DFT results

At the r2SCAN meta-GGA level, B solute at the bcc W Σ3 (110) twist boundary (interstitial solute, 2.35×10¹⁴ atoms/cm²) shows a closest B-W approach of 2.07 angstrom, a q_Bader(B solute) of -1.30 e and an additional expansion perpendicular to the boundary plane vs. the clean boundary of 0.13 angstrom.